Simulation summary

Within rev-vdW-DF2, N absorbed interstitially just beneath the NiSi(010) surface with Ni/Si termination (lattice parameters ordered b < a < c, 1.7 atoms nm⁻² N, minimum-energy site at most 2.15 Å deep) (remark: a host atom moved far off its site; metastable, as a structure with a displaced host atom lies lower) is found to have a z(N) − z(top atoms of clean surface) of -0.45 Å, a shortest N–Si distance of 1.73 Å, a shortest N–Ni distance of 1.97 Å and a QTAIM charge of N of -1.78 e. N absorbed interstitially just beneath the CoSi(100) surface with Co/Si termination (N coverage 10.3 atoms/nm² (8 per cell), most weakly bound atom at its most stable site 2.15–4.3 Å below the surface, the rest staying adsorbed) was studied in rev-vdW-DF2 (remark: a whole plane shifted sideways, so it may depend on the slab's size; metastable, as a structure with a displaced host atom lies over 1 eV lower), where its z(N) − z(top atoms of clean surface) equals -2.61 Å, its shortest N–Si distance equals 1.79 Å, its shortest N–Co distance equals 1.88 Å, its nearest-neighbor N–N distance between this atom and the rest of the layer equals 3.36 Å and its QTAIM charge of N equals -1.78 e. Within rev-vdW-DF2, interstitial N in the subsurface of Si-terminated NbSi₂(101̄2) (N adlayer at 4.9 at./nm² (5 at./cell), most weakly held atom buried at its energetically preferred site no more than 2.15 Å down, rest of the layer still on the surface) is found to have a z(N) − z(top atoms of clean surface) of -0.77 Å, a shortest N–Si distance of 1.82 Å, a shortest N–Nb distance of 2.00 Å, a nearest-neighbor N–N distance between this atom and the rest of the layer of 2.71 Å and a QTAIM charge of N of -1.88 e. atomic N on the Si-terminated NiSi2(111) surface (the most weakly bound atom of an adsorbed layer of 5.9 N atoms/nm² (3 per cell), with the others left on the surface, most stable site) was studied in rev-vdW-DF2 (remark: the layer reconstructs the surface, and other reconstructions may be lower), where its z(N) − z(top atoms of clean surface) equals 1.08 Å, its shortest N–Si distance equals 1.71 Å, its shortest N–Ni distance equals 2.09 Å, its nearest-neighbor N–N distance between this atom and the rest of the layer equals 2.94 Å and its QTAIM charge of N equals -1.88 e.